First-principles data

CsScTeSe in P-3m1 | r2SCAN+rVV10 | calculated energy band gap 0.63 eV
orthorhombic Be7P3ON9 in Pmc2_1 | HSE06 | calculated energy band gap 6.62 eV
triclinic Ga7As3O18 in P-1 | HSE06 | calculated energy band gap 3.56 eV
triclinic CuIn3Se5 in P1 | an optimally tuned hybrid with spin-orbit coupling | calculated energy band gap 1.36 eV [experimental value: CuIn3Se5 (phase not stated): band gap 1.23 eV]
cubic TiWBe2 in Fm-3m | PBEsol | calculated energy band gap 0.00 eV
monoclinic Al2Si2Se7 in C2 | DD-RSH-CAM with spin-orbit coupling | calculated energy band gap 3.51 eV
monoclinic Zn3TeO4F4 in P2/c | DD-r2SCANH with spin-orbit coupling | calculated energy band gap 5.13 eV
Mg4Zn4P12ON24 in Cm | HSE06 | calculated energy band gap 3.70 eV
rhombohedral Sr3MgCdSb2Te2 in R3m | r2SCAN+rVV10 | calculated energy band gap 1.31 eV
Cs6HfTeF8 in Fm-3m | r2SCAN+rVV10 | calculated energy band gap 2.39 eV
orthorhombic TaNb4Bi in Pmmn | r2SCAN | calculated energy band gap 0.00 eV
LiGaSi2O6 clinopyroxene in C2/c | HSE06 | calculated energy band gap 6.48 eV